{"compound": "BaPd2In2 intermetallic", "space_group": "P4/nmm, no. 129", "method": "DFT (PBEsol)", "volume [A^3/atom]": 24.0}
{"compound": "BiAuO3 (bismuth gold oxide)", "space_group": "P-1, no. 2", "method": "r²SCAN+D4", "ρ_calc [g/cc]": 9.98}
{"compound": "Mg2NbN3", "space_group": "P-1", "method": "DFT (r2SCAN)", "ρ_calc [g/cc]": 4.85, "cohesion energy [eV/atom]": 5.26}
{"compound": "Cu2ZrS4 (copper zirconium sulfide)", "space_group": "P-3m1, no. 164", "method": "isotropic Eliashberg theory in PBEsol", "superconducting critical temperature T_c from the isotropic Eliashberg equations [K]": 0.3}
{"compound": "Ba2NBr", "space_group": "P-3m1", "method": "r²SCAN+rVV10", "volume [A^3/atom]": 28.0}
{"compound": "LaBiTe2 (lanthanum bismuth telluride)", "space_group": "R-3m, no. 166", "method": "r²SCAN+rVV10", "total magnetic moment per atom [μ_B/atom]": 0.50}
{"compound": "In3AlAs2Te3", "space_group": "Cm", "method": "a calculation of effective masses (r²SCAN on HSE06's structure, without spin-orbit coupling)", "lowest hole effective mass in any crystal direction [mₑ]": 0.25, "m*_DOS,h [mₑ]": 1.64, "vertical energy spacing from the valence band edge to the next band below [eV]": 1.04, "minimum splitting between the top two valence bands near the VBM [eV]": 0.74}
{"compound": "CsBiCdSeS2", "space_group": "Cmcm, no. 63", "method": "r²SCAN+rVV10", "formation energy [eV/atom]": -0.85}
{"compound": "LiCuF4 (lithium copper fluoride)", "space_group": "I4/mcm, no. 140", "method": "hybrid DFT (HSE06)", "computed electronic band gap [eV]": 3.71}
{"compound": "TiReTc2 intermetallic", "space_group": "Fm-3m, no. 225", "method": "a learned potential, on a structure that the potential relaxed and DFT didn't", "MLIP-relaxed volume (no DFT relaxation) [A^3/atom]": 14.55, "formation energy from a machine-learning potential on its own relaxed structure without DFT relaxation [eV/atom]": -0.263, "machine-learned force field energy above the hull of competing phases (MLFF-optimised geometry, not optimised by DFT) [meV/atom]": 30}
{"compound": "TiGeO4", "space_group": "P21/c, no. 14", "method": "DFT (r2SCAN)", "high-frequency dielectric constant": 5.56, "lowest optical phonon frequency at Γ [cm^-1]": 67, "maximum phonon frequency ω_max at Γ (with NAC) [cm^-1]": 822, "mean infrared-active phonon frequency [cm^-1]": 74}
{"compound": "CuAuSn2 intermetallic", "space_group": "P-3m1, no. 164", "method": "DFT (r2SCAN)", "ρ_calc [g/cc]": 10.00, "formation energy with respect to competing phases [meV/atom]": -14, "cohesion energy [eV/atom]": 3.54, "DOS(E_F) [per eV per atom]": 0.32}